DFT results

With HSE, we obtain for the N–F complex (N_O–F_O) in corundum (Al2O3) (charge +1, spin 1/2, about C1 symmetry, nucleus: O with 4 Al at 1.85 to 2.02 Å, 2.64 Å from the atom with the most spin) a smallest-magnitude principal value of the ¹⁷O hyperfine tensor of -7.30 MHz, an oxygen-17 hyperfine interaction tensor eigenvalue with the middle absolute value of -7.34 MHz, a ¹⁷O HFC principal value Aii (greatest in magnitude) of -27.5 MHz and a core-polarisation term of the isotropic ¹⁷O HFCC of 5.18 MHz.